When a-Si0.37Ta0.34Hf0.29O2.17 is calculated with r2SCAN with HSE06's shift (remark: a learned potential made the glass), the calculated band gap energy by the Tauc method is 5.18 eV and the n (λ = 633 nm) is 1.822.
When a-Ba0.1Te0.9O1.9 is calculated with r2SCAN with HSE06's shift (remark: a learned potential made the glass), the calculated band gap energy by the Tauc method is 3.55 eV and the n (λ = 633 nm) is 2.157.